crystal  symmetry  system  method  remark  result  measured
AlInN2(110) surface  I-42d  5.0 Å thick  PW91  -  calculated band gap 0.73 eV  Al0.5In0.5N (alloy, wurtzite, P63mc): optical gap = 2.56 eV (film, sputtered on sapphire, degenerate n-type 10^20-10^21 cm-3, Burstein-Moss shifted)
BiSbSe2Te  R-3m  nanosheet, layer number N = 1  PBEsol+D3  -  ionization energy 5.71 eV  -
Be3ZnO4  Amm2  (010) surface, 6.8 Å film  DFT-LDA  doubtful: it includes the strain energy of another functional's geometry  surface energy 3.44 J/m²  -
CdTeMoO6  P-42_1m  -  PBE0@PBE  -  calculated band gap 5.35 eV  band gap = 3.59 eV (tetragonal)
Ba2SrHfTi2O9  Cmmm  -  rSCAN  doubtful  hole mass (harmonic mean over directions) 1.251 m_e  -
Na2S  Pnma  Cd substituting for Na (3-fold site), 1 in 16  revPBE  -  largest spin moment on one atom 0.202 μB  -
CdZnMg4O6  Pm  -  vdW-DF  -  formation energy -2.41 eV per atom  -
hexagonal WC  -  at a (0001) biaxial strain of +0.5%  DFT (PBE)  -  lattice constant a 2.939 Å; lattice constant c 2.845 Å  unstrained WC (WC type, P-6m2): a = 2.9, c = 2.828 Å
rock-salt ZrN  Fm-3m  molybdenum incorporated on the zirconium sublattice (MoZr), site fraction 1/16  DFT (PBEsol)  -  density of states within about 0.4 eV of the Fermi level 0.322 states/eV per atom  -
HfSSe  C2/m  nanosheet, N = 2 layers  PBE+D3(BJ)  -  ionization energy 5.67 eV  -
CaLi6Cl8  Fm-3m  -  DFT-LDA  -  lattice constant a 10.12 Å  -
SnGeTe2  Cm  -  HSE06@PBE  -  calculated band gap 0.46 eV  -